Computed values

Formula, Symmetry, Method, G_VRH [GPa], Hill Young's modulus EH [GPa], ΔE_mix vs. R-3m Rb₄CdP₂ and R-3m K₄CdP₂ [meV per atom], νH, Polycrystalline longitudinal elastic wave velocity vl [km s⁻¹], Aggregate shear-wave velocity VS [km s⁻¹]
KRb₃CdP₂, R3m, DFT-r2SCAN, 7.37, 19.16, 6.249, 0.300, 3.025, 1.616